{"compound": "aminated monoclinic HfO2(001), with 3.8 bridging NH2 and 3.8 bridging OH per nm², after replacing 1.9 NH2 per nm² by Br", "system": "1.05 nm² supercell", "method": "HSE06//r²SCAN+rVV10", "remark": "a rebuilt layer, which a real surface needn't reach; the starting surface has a lower form", "valence band maximum of the slab relative to vacuum [eV]": -6.93, "LUMO level of the slab relative to vacuum [eV]": -1.76}
{"compound": "Si(100)-(2×1), with one H on each dimer atom", "system": "etch step (*Si)2(*SiH)SiBr + HCl(g) → (*Si)2SiBrCl + *SiH2 (HCl breaking the Si-Si dimer bond), 1.18 nm² cell", "method": "r²SCAN+rVV10", "remark": "its k-points omit Γ, so the gap may be too wide", "vacuum-aligned HOMO level of the starting slab [eV]": -5.45, "LUMO level of the slab before the etch step (E_vac = 0) [eV]": -3.78, "highest occupied orbital energy ε_HOMO of the slab relative to E_vac (post-step, any volatile product removed) [eV]": -5.43, "lowest unoccupied eigenvalue of the reacted slab, referenced to the vacuum level, with no gas-phase products present [eV]": -3.70}
{"compound": "initially bare α-Al2O3(0001), after replacing 0.7 O per nm² by 2 Br each", "system": "1.37 nm² cell", "method": "r²SCAN+rVV10", "valence band maximum of the slab relative to vacuum [eV]": -6.87, "LUMO level of the slab relative to vacuum [eV]": -2.67}
{"compound": "α-cristobalite SiO2(101) with a single-silanol surface concentration of 4.9 × 10¹⁴ cm⁻²", "system": "reaction O-AlMe2* + NH2 → O-AlMe(CH2)* + NH3 (hydrogen abstraction by a radical; following O-H* + AlMe3 → O-AlMe2* + CH4; the grafted Al is bonded to one O and one OH of the surface), cell area 1.63 nm²", "method": "r²SCAN+rVV10", "highest occupied orbital energy E_HOMO of the reacted slab (vacuum level at zero, any gaseous product desorbed) [eV]": -6.18, "lowest unoccupied eigenvalue of the final-state slab (E_vac = 0, any gas-phase product removed) [eV]": -3.18, "outward dipole of the supercell after the reaction and removal of any gaseous by-product, minus that of the pre-reaction surface [e Å]": 0.03}